Computed values

free-standing ZrO2 slab (parent phase: monoclinic P21/c, orientation: (001), cation layers: 6), 2×1 cell, bare, doped with 2 Dy for Zr and 1 O vacancy per 54 Å² cell, dopants in the outermost cation layer / LDA on r2SCAN+rVV10 geometries (remark: not checked against measurements) / ΔE_sol per Dy, C-type Dy2O3 → m-ZrO2: -0.240 eV per Dy / E_vac offset change vs. undoped film (dopant-side face − far face): -1.04 eV